First-principles data

When Ti2I3Br (Pmn21) is calculated with r2SCAN+U+rVV10, the mean Bader basin volume (Ti) is 13.5 Å³, the mean Bader basin volume (I) is 44.4 Å³ and the mean Bader basin volume (Br) is 37.2 Å³.
When Zn4Au2Rh (I4/mmm) is calculated with r2SCAN meta-GGA, the mean Bader basin volume (Rh) is 18.7 Å³, the mean Bader basin volume (Au) is 20.3 Å³ and the mean Bader basin volume (Zn) is 13.2 Å³.
We ran r2SCAN meta-GGA on Pt2CaBa3O9 (C2/c) and found that its mean Bader basin volume (Ba) is 23.5 Å³, its mean Bader basin volume (Ca) is 10.5 Å³, its mean Bader basin volume (Pt) is 11.5 Å³ and its mean Bader basin volume (O) is 13.4 Å³.
When TaRhIr (P63/mmc) is calculated with r2SCAN meta-GGA, the mean Bader basin volume (Ta) is 11.9 Å³, the mean Bader basin volume (Rh) is 15.7 Å³ and the mean Bader basin volume (Ir) is 18.0 Å³.
We ran r2SCAN+rVV10 on La4PS3 (Pm-3m) and found that its mean Bader basin volume (La) is 22.5 Å³, its mean Bader basin volume (P) is 31.6 Å³ and its mean Bader basin volume (S) is 28.3 Å³.
We ran r2SCAN meta-GGA on Ga4Pt3RuLa2 (P-4m2) and found that its mean Bader basin volume (La) is 21.1 Å³, its mean Bader basin volume (Ru) is 20.0 Å³, its mean Bader basin volume (Pt) is 24.7 Å³ and its mean Bader basin volume (Ga) is 14.1 Å³.
When BiAs3S6 (P21/m) is calculated with r2SCAN+rVV10, the mean Bader basin volume (Bi) is 21.3 Å³, the mean Bader basin volume (As) is 17.2 Å³ and the mean Bader basin volume (S) is 25.7 Å³.
When KLi2PSe4 (I-42m) is calculated with r2SCAN+rVV10, the mean Bader basin volume (K) is 20.1 Å³, the mean Bader basin volume (Li) is 4.2 Å³, the mean Bader basin volume (P) is 14.7 Å³ and the mean Bader basin volume (Se) is 37.8 Å³.